According to DFT (PBEsol), IrPtAg2Cu6 in Pm has a compression modulus of 182 GPa.
According to HSE06 hybrid DFT, Sc6InGa2S3 in C2/m has a formation energy from the elements of -1.31 eV per atom.
According to r2SCAN+D3(BJ), Bi3SbS4Br4 in P1 (-1.2% biaxial strain in the (100) plane) has a softest optical mode frequency at q = 0 (negative if unstable) of 37.37 cm^-1.
According to HSE06 hybrid DFT, Pd5Sn in R32 has an elastic stiffness c33 of 270.0 GPa, an elastic stiffness c44 of 33.60 GPa, an isotropic Poisson ratio (VRH) of 0.380, a polycrystalline longitudinal sound velocity of 4.419 km/s, a S-wave velocity of the polycrystalline material of 1.947 km/s and an elastic Debye temperature θ_D of 261.8 K.
According to PET-OMAD-S (machine-learned potential), ScRhCuMg in F-43m has a volume per atom of 15.5 Å³ per atom.
According to DFT (PBEsol), Li2PbGeTe3Se in Cm has a S-wave velocity of the polycrystalline material of 1.385 km/s and an elastic Debye temperature θ_D of 151.8 K.
At the r2SCAN+rVV10 level, Sn2SSeTe2 in P3m1 (remark: without LO-TO splitting) shows a maximum zone-center phonon frequency (no LO-TO splitting) of 284 cm^-1.
At the r2SCAN meta-GGA level, rhombohedral In2O3 (-0.75% biaxial strain in the (11-20) plane) shows a softest optical mode frequency at q = 0 (negative if unstable) of 128.9 cm^-1, an average electronic part of the relative permittivity of 4.452 and a static refractive index n(0) averaged over directions of 2.110. In the lab, unstrained In2O3 (Ia-3) shows an electronic permittivity of 4.5 and a refractive index of 2.1.
According to DFT (PBEsol), Ag4I3Cl in Pm-3m has a compression modulus of 49 GPa.
According to HSE06 hybrid DFT, Pb5Se4Te in R-3m (+2% biaxial strain in the (0001) plane) has a calculated E_g of 0.69 eV.
According to PET-OMAD-S (machine-learned potential), Ca2Rh3As in R-3m has a compression modulus of 123 GPa.
According to r2SCAN meta-GGA, PtGe2 in Fm-3m has a softest optical mode frequency at q = 0 (negative if unstable) of 162.4 cm^-1.
According to HSE06 hybrid DFT, Fe2Zn2OTe3 in C222 (remark: doubtful: it relaxed to a cell whose proportions differ from the given one's by over 8%) has a calculated E_g of 1.61 eV.
According to r2SCAN+D3(BJ), TaVWRu in P4mm (-4.5% uniaxial strain along [110], other dimensions held) has an electronic DOS in a window of about ±0.2 eV centered on the Fermi energy of 0.414 states/eV per atom, an average electron speed at the Fermi level of 3.953 10⁵ m/s, an elastic strain energy of 42.91 meV/atom and a uniaxial tensile stress (negative in compression) of -21.13 GPa.
At the OFR2 level, TiZrInGa in P4mm shows a volume per atom of 18.3 Å³ per atom.
According to vdW-DF2, WReS3Se in P3m1 has an electronic DOS in a window of about ±0.2 eV centered on the Fermi energy of 0.772 states/eV per atom.
According to r2SCAN meta-GGA, InB3P2Sb2 in P-4m2 has a formation energy from the elements of 0.16 eV per atom.
According to DFT (PBEsol), CuPdAg4 in C2/m has a volume per atom of 15.4 Å³ per atom.
According to r2SCANh+SOC, Na2In3Cl5 in C2/m has a calculated E_g of 2.49 eV.
According to MACE-MPA-0 (machine-learned potential), Sc3CoAl3Ge2 in P-62m has a compression modulus of 110 GPa.
At the PBEsol+U level, LaYV2O8 in I-4m2 (remark: doubtful: it includes the strain energy of another functional's geometry) shows a mixing energy relative to LaVO4 and YVO4 in the I41/amd structure of 17.46 meV/atom.
According to r2SCAN+SOC, antiperovskite Mg3NP has a formation energy from the elements of -0.88 eV per atom.
At the WC level, KRbLi2ZrTe4 in P2 shows a harmonic mean of the directional hole effective masses of 0.608 mₑ.
At the MGGAC level, CaZn2O3 in P6_3mc shows a calculated E_g of 1.82 eV.